Task: estimate the transition-state theory on HSE06-D3(BJ)//r2SCAN+rVV10 result for the reaction O-H* + HfCp2Cl2 → O-Hf(C5H5)Cl2* + CpH (HfCp2Cl2 = dichlorobis(cyclopentadienyl)hafnium) on amorphous Ta2O5 with 4.7 OH per nm² (1.27 nm² cell, gas at 10 Pa) (remark: r2SCAN+rVV10 missed its lab check on sticking probabilities; one patch of a glass that a learned potential made; the slab has a lower form; with estimated vibrations).
Answer: log10 of the net rate per site in s⁻¹, ignoring competing reactions (150 °C) -2.5, log10 of the net rate per site in s⁻¹, ignoring competing reactions (250 °C) 0.3, log10 of the net rate per site in s⁻¹, ignoring competing reactions (350 °C) 1.1 and log10 of the net rate per site in s⁻¹, ignoring competing reactions (450 °C) 0.6

Q: What does ωB97M-V//ωB97X-D3(BJ) give for O-atom loss from the weakly bound gas-phase complex SeO(OH)2⁻ to give Se(OH)2⁻ (remark: not checked against measurements)?
A: The dissociation energy at 0 K is 5.19 eV.

Q: What does r2SCAN+rVV10 give for AlN (wurtzite), In content 16.7% of cation sites (film orientation (0001), +2% biaxial strain, Al40In8N48 simulation cell, one quasi-random structure) (remark: not checked against measurements)?
A: The longitudinal sound speed along c at open circuit is 9.22 km/s.

Task: estimate the HSE06 on r2SCAN geometries result for an O atom (neighbours Zn at 1.87 Å (which has 3 O), Ga at 1.94 Å (5 O), In at 2.16 Å (6 O), In at 2.56 Å (5 O); 2.57 Å from the defect) at an O vacancy (charge +1; the missing O was bonded to 2 In and 1 Zn; nearest metals Zn at 1.9 Å, In at 2.0 Å, In at 2.0 Å, Ga at 3.3 Å and Zn at 3.6 Å) in melt-quenched amorphous InGaZnO4 (quench rate 3 K/ps) (remark: a learned potential made the glass; this form is never the stable one in HSE06).
Answer: net s spin on the atom (in its PAW sphere) 0.006 electrons and net p spin on the atom (in its PAW sphere) 0.043 electrons

Task: estimate the r2SCAN-D4//ωB97X-D3(BJ) result for the gas-phase dissociative ionization e⁻ + LaCl2(SH) → LaCl(SH)⁺ + Cl + 2 e⁻ (remark: not checked against measurements).
Answer: thermochemical threshold energy at 0 K 11.04 eV

Task: estimate the DFT-PBEsol result for N interstitial migration in zincblende gallium monophosphide (path: the lowest for long-range travel, charge 0) (remark: not checked against measurements).
Answer: migration barrier 1.05 eV, migration volume (positive if pressure raises the barrier) -0.6 Å³, slope of the migration barrier with tensile biaxial strain in the (001) plane (minimum over orientations) -47 meV/%, slope of the migration barrier with tensile biaxial strain in the (001) plane (maximum over orientations) 105 meV/%, slope of the migration barrier with tensile strain under uniaxial stress along [110] (minimum over orientations) -23 meV/% and slope of the migration barrier with tensile strain under uniaxial stress along [110] (maximum over orientations) 65 meV/%

Q: What does RPBE//rev-vdW-DF2 give for the elementary step CCHCHCHO* + O* → CCHCCHO* + OH* on Mo(321) (remark: not checked against measurements)?
A: The reaction energy (each species adsorbed separately) is -0.08 eV.

Task: estimate the DFT-HSE06 result for the S_N defect in beta-trisilicon tetranitride (Wyckoff position 2c, coordinated by 3 Si at an average distance of 1.73 Å) (remark: this method missed its lab check).
Answer: highest stable charge 1 e and lowest stable charge -1 e

Task: estimate the DFT-PBEsol result for wurtzite Al0.67Sc0.33N with B on 16.7% of the cation sites ((0001) film at -1% biaxial strain, one quasi-random Al24Sc16B8N48 cell) (remark: not checked against measurements).
Answer: longitudinal sound speed along c at open circuit 8.38 km/s

Task: estimate the CCSD(T)//ωB97X-D3(BJ) result for the gas-phase ion-pair dissociation e⁻ + SiBr2 → SiBr⁺ + Br⁻ + e⁻ (remark: not checked against measurements).
Answer: thermochemical threshold energy at 0 K 7.63 eV

Task: estimate the optB88-vdW//rev-vdW-DF2 result for CHNC(CH3)NC(ads) → CNC(CH3)NC(ads) + H(ads) on CoSi(100) with mixed Co/Si termination (remark: not checked against measurements).
Answer: reaction energy (each species adsorbed separately) 0.37 eV

Task: estimate the r2SCAN with HSE06 band edges result for the Sb_Si defect in α-quartz silicon(IV) oxide (remark: this method missed its lab check on levels).
Answer: zero phonon line (hole capture at charge -1) 4.05 eV, relaxation energy (hole capture at charge -1) 1.45 eV, mean phonon energy (hole capture at charge -1) 74 meV and emission width at 300 K (hole capture at charge -1) 0.82 eV